Simulation summary

| crystal | case | method | remark | peak cross-section of the O K-edge absorption (1st of 3 peaks) [Mb] | peak cross-section of the O K-edge absorption (2nd of 3 peaks) [Mb] | peak cross-section of the O K-edge absorption (3rd of 3 peaks) [Mb] |
|---|---|---|---|---|---|---|
| underdense amorphous InGaZnO4 of density 5.53 g/cm³ | O atom (neighbours Zn at 1.90 Å (which has 4 O), Ga at 1.95 Å (5 O), Zn at 1.98 Å (4 O), In at 2.32 Å (6 O)), undefected host, quenched structure no. 1, broadening width 1 eV, energies corrected to reproduce the experimental peak in ZnO | r2SCAN with a full core hole | not checked against measurements; a learned potential made the glass | 1.26 | 0.84 | 0.44 |